Si(100)-(2×1):Cl with one Cl on each dimer atom, etch step (*Si)2GeCl2 + HCl(g) → (*Si)GeCl3 + *SiH (HCl breaking the Ge-Si back bond; once the site has reacted with 1 Cl2; Ge in place of the reacting Si atom), surface area of 1.18 nm² per cell by r2SCAN+rVV10 (remark: includes the strain of a crowded layer) → length of the Ge–Cl bond formed in the reaction, in the product geometry 2.16 Å, length of the Si–H bond formed in the reaction, in the product geometry 1.48 Å
Cl-terminated Si0.5Ge0.5(100)-(2×1) with one Cl per dimer atom, etch step (*Ge)(*Si)GeCl2 + HCl(g) → (*Si)GeCl3 + *GeH (HCl breaking the Ge-Ge back bond; once the site has reacted with 1 HCl), at the Ge that starts bonded to Cl at 2.17, Cl at 2.18, Si at 2.41 and Ge at 2.45 Å, whose 2.45 Å bond breaks, 1.22 nm² cell by r2SCAN+rVV10 (remark: includes the strain of a crowded layer; one random arrangement of the alloy) → r(Ge–Cl) (newly formed bond, product) 2.16 Å, r(Ge–H) (newly formed bond, product) 1.53 Å